AlN (aluminium nitride), vacancy–Si defect pair (Vac_Al–Si_Al), total magnetic moment 3 μB for q = +1 and 2 μB for q = 0 by HSE06 + one-dimensional multiphonon theory (remark: the spin is unsure; such values missed their lab check badly, and real capture can be far faster) -> direct NMP hole capture cross section, 300 K, charge state 0 4e-17 cm², direct NMP hole capture cross section, 150 K, charge state 0 4.4e-17 cm², direct NMP hole capture cross section, 450 K, charge state 0 4.8e-17 cm², direct multiphonon hole capture coefficient at 300 K for the defect in charge state 0 3.7e-10 cm³/s, E_a of the hole-capture cross-section σ_p(T) around 300 K (initial charge state q = 0) 0.01 eV
anatase titanium(IV) oxide, Bi at the Ti position (Bi_Ti), total magnetic moment 1 μB for q = 0 and 0 μB for q = -1 by r²SCAN + one-dimensional multiphonon theory with HSE06 coupling (remark: one charge is never the lowest (negative U); the host also self-traps holes; from an extrapolated curve; other routes probably dominate; such values missed their lab check badly, and real capture can be far faster) -> direct NMP hole capture cross section, 300 K, charge state -1 9.2e-20 cm²
m-hafnium(IV) oxide, N–Ti defect pair (N_i–Ti_Hf), total spin moment of 0 μB in the -1 charge state and 1 μB in the -2 charge state, with a metastable structure in the -1 charge state by HSE06 + one-dimensional multiphonon theory (remark: one charge is never the lowest (negative U); depends on where the coupling is taken; such values missed their lab check badly, and real capture can be far faster) -> σ_n (direct multiphonon, 300 K, q = -1) 1.7e-17 cm², σ_n (direct multiphonon, 150 K, q = -1) 2.6e-18 cm², σ_n (direct multiphonon, 450 K, q = -1) 5.2e-17 cm², electron capture coefficient C_n at 300 K by direct multiphonon capture, initial charge state -1 1.6e-10 cm³/s, E_σ for electron capture near 300 K, initial charge state q = -1 0.07 eV
α-Al2O3 (R-3c), Tc on Al's site, net spin 2 μB at charge 0 and 1 μB at charge -1 by HSE06 + one-dimensional multiphonon theory (remark: such values missed their lab check badly, and real capture can be far faster) -> σ_n (direct multiphonon, 300 K, q = 0) 4.2e-21 cm², σ_n (direct multiphonon, 150 K, q = 0) 4.2e-21 cm², σ_n (direct multiphonon, 450 K, q = 0) 7.1e-21 cm², electron capture coefficient C_n at 300 K by direct multiphonon capture, initial charge state 0 7.9e-14 cm³/s, E_σ for electron capture near 300 K, initial charge state q = 0 0.02 eV
4H-carborundum, vacancy–C defect pair (Vac_Si–C_Si), hexagonal–hexagonal Si site pair, spin magnetic moment per defect of 1 μB at charge +1 and 0 μB at charge 0 by HISS + one-dimensional multiphonon theory with HSE06 coupling (remark: the same atoms are lower as another defect; may be a broken-symmetry spin state; the spin is unsure; the carrier changes its orbital on the way; near or past the s-wave limit, so it only shows fast capture; such values missed their lab check badly, and real capture can be far faster) -> direct NMP hole capture cross section, 300 K, charge state 0 4.6e-14 cm²
ZnO (zinc monoxide), H–F defect pair (H_i–F_O), total magnetic moment 1 μB for q = +1 and 0 μB for q = 0 by HSE06 + one-dimensional multiphonon theory (remark: one charge is never the lowest (negative U); the pair isn't bound at some charges; one vibration describes it poorly; near or past the s-wave limit, so it only shows fast capture; such values missed their lab check badly, and real capture can be far faster) -> σ_n (direct multiphonon, 300 K, q = +1) 1.3e-12 cm², σ_n (direct multiphonon, 150 K, q = +1) 2.6e-12 cm², σ_n (direct multiphonon, 450 K, q = +1) 8.2e-13 cm², electron capture coefficient C_n at 300 K by direct multiphonon capture, initial charge state +1 3.1e-05 cm³/s, E_σ for electron capture near 300 K, initial charge state q = +1 -0.03 eV
zinc-blende gallium arsenide, Tc substitutional on Ga, spin-polarized, total moment 1 μB at charge state +1 and 0 μB at charge state 0 by HISS + one-dimensional multiphonon theory with HSE06 coupling (remark: other routes probably dominate; such values missed their lab check badly, and real capture can be far faster) -> direct NMP hole capture cross section, 300 K, charge state 0 4.6e-18 cm²
cubic diindium trioxide, Te at the O position (Te_O), total magnetic moment 0 μB for q = +4 and 1 μB for q = +3 by r²SCAN + one-dimensional multiphonon theory with HSE06 coupling (remark: it has rearranged away from the named sites; one charge is never the lowest (negative U); from an extrapolated curve; near or past the s-wave limit, so it only shows fast capture; such values missed their lab check badly, and real capture can be far faster) -> σ_n (direct multiphonon, 300 K, q = +4) 8.1e-14 cm²